Calculated properties

formula & symmetry & system & theory & remark & minimum Mo–Mo nearest-neighbor distance [Å] & d_min(Mo–Ni) [Å] & d_min(Mo–Si) [Å] & minimum Ni–Ni nearest-neighbor distance [Å] & d_min(Ni–Si) [Å] & minimum Si–Si nearest-neighbor distance [Å] \\
\hline
orthorhombic nickel monosilicide & #62 & random distribution of Mo on the Ni sublattice, 3.1 defects per 100 lattice sites, i.e. 6% of the Ni sublattice & DFT-PBEsol & a cell changed shape, which a film might not allow & 2.61 & 2.63 & 2.35 & 2.51 & 2.21 & 2.43 \\